Calculated properties

[ωB97M-V//ωB97X-D3(BJ)] NbCl5 + HBr → NbBrCl4 + HCl (gas-phase protonolysis) (remark: this method missed its lab check on activation energies): activation enthalpy at 298 K relative to the separated reactants on the singlet surface = 20.9 kJ/mol
[PW6B95-D3(BJ)//ωB97X-D3(BJ)] gas-phase abstraction pathway from Al(C2H5)3 + Br to Al(C2H4)(C2H5)2 + HBr (remark: the same calculation in ωB97M-V missed its lab check on activation energies; the saddle lies below the separated products): doublet TS enthalpy relative to isolated reactants (T = 298 K) = -26.0 kJ/mol
[ωB97M-V//ωB97X-D3(BJ)] gas-phase protolysis Hf(N(CH3)2)3Cp + CH3OH → Hf(N(CH3)2)2(CH3O)Cp + HN(CH3)2 (remark: this method missed its lab check on activation energies; a lower saddle may exist): activation enthalpy at 298 K relative to the separated reactants on the singlet surface = -25.8 kJ/mol
[r2SCAN-D4//ωB97X-D3(BJ)] SiCl2(CH3)2 + HCl → SiCl3CH3 + CH4 (gas-phase protonolysis) (remark: the same calculation in ωB97M-V missed its lab check on activation energies): activation enthalpy at 298 K relative to the separated reactants on the singlet surface = 166.7 kJ/mol
[PBE0-D3(BJ)//ωB97X-D3(BJ)] Co(CH2CHCH2)(CO)3 + H2O2 → Co(OOH)(CO)3 + CH3CHCH2 (gas-phase protonolysis) (remark: the same calculation in ωB97M-V missed its lab check on activation energies): activation enthalpy ΔH‡ at 298 K for the triplet pathway from isolated reactants = 94.7 kJ/mol
[r2SCAN-D4//ωB97X-D3(BJ)] Zn(C2H5)(NH2) + NH3 → Zn(NH2)2 + C2H6 (gas-phase protonolysis) (remark: the same calculation in ωB97M-V missed its lab check on activation energies): activation enthalpy at 298 K relative to the separated reactants on the singlet surface = 90.4 kJ/mol
[PW6B95-D3(BJ)//ωB97X-D3(BJ)] gas-phase oxidative addition Cu(acac) + N2H4 → Cu(acac)(NH2)2, acac: acetylacetonate (remark: the same calculation in ωB97M-V missed its lab check on activation energies; spin-contaminated): activation enthalpy at 298 K relative to the separated reactants on the singlet surface = 37.3 kJ/mol
[r2SCAN-D4//ωB97X-D3(BJ)] reaction GeH4(g) + Si2Cl6(g) → GeH3SiCl3(g) + SiHCl3(g) (remark: not checked against measurements): activation enthalpy at 298 K relative to the separated reactants on the singlet surface = 261.4 kJ/mol